Calculated properties

We ran GFN1-xTB (tight binding) on zinc blende boron phosphide (under 20 GPa pressure) and found that its average electron effective mass is 0.50 mₑ. Experiment gives BP (zincblende, F-43m) at ambient pressure an electron mass of 0.67 m_e (300 K).